Computed values

| Compound | Space group | System | Theory | Remark | Result |
|---|---|---|---|---|---|
| Ti4Cu2O | F-43m, no. 216 | Li dopant on a Cu site (Li_Cu) (6-fold site), 1 in 8 | DFT-PBEsol | - | density of states N(E) averaged over approximately EF ± 0.4 eV 1.022 states/eV per atom |
| Si4GeC3 | P-43m, no. 215 | neutral Ge vacancy (V_Ge), 64-atom cell | DFT-PBE | doubtful: the average over energy may be far from the value at the Fermi level itself, and can even change the other way | density of states N(E) averaged over approximately EF ± 0.4 eV 0.056 states/eV per atom |
| KAu4SnGe | Ima2, no. 46 | - | DFT-PBE | - | density of states N(E) averaged over approximately EF ± 0.4 eV 0.330 states/eV per atom |
| ZrMo2S6 | Cm, no. 8 | - | optB88-vdW | - | density of states N(E) averaged over approximately EF ± 0.4 eV 0.516 states/eV per atom |
| NbMoSe4 | P-6m2, no. 187 | - | r²SCAN+rVV10 | - | density of states N(E) averaged over approximately EF ± 0.4 eV 0.392 states/eV per atom |
| Sn2GeSi | P3m1 | neutral Sn-on-Ge antisite (next to 1 Si and 3 Sn), 32-atom cell | DFT-PBE | - | density of states N(E) averaged over approximately EF ± 0.4 eV 0.135 states/eV per atom |
| orthorhombic palladium diselenide | - | - | DFT (LDA) | - | density of states N(E) averaged over approximately EF ± 0.4 eV 0.586 states/eV per atom |
| SbNbS4 | P-6m2 | Ge substituting for Sb, 25% Ge | SCAN | - | density of states N(E) averaged over approximately EF ± 0.4 eV 0.552 states/eV per atom |
| Au3CuNi2Sn2 | Amm2, no. 38 | Co dopant on a Cu site (Co_Cu), 1 in 4 | DFT (r2SCAN) | - | density of states N(E) averaged over approximately EF ± 0.4 eV 0.484 states/eV per atom; spin polarization near EF -6.99 %; total magnetic moment per cell 2.17 μB; largest local magnetic moment (spin contribution) 1.732 μB |
| MoAl5 | R-3c | - | DFT-PBE | - | density of states N(E) averaged over approximately EF ± 0.4 eV 0.255 states/eV per atom |
| TaWMo2Si8 | Pmmm | neutral Si vacancy (next to 4 Mo, 5 Si and 1 Ta), 24-atom cell | AM05 | - | density of states N(E) averaged over approximately EF ± 0.4 eV 0.349 states/eV per atom |
| VSeTe | P-6m2 | neutral H interstitial, 24-atom cell | PBE+D3(BJ) | - | density of states N(E) averaged over approximately EF ± 0.4 eV 0.606 states/eV per atom; spin polarization near EF -20.74 %; total magnetic moment per cell 3.771 μB; largest local magnetic moment (spin contribution) 0.768 μB |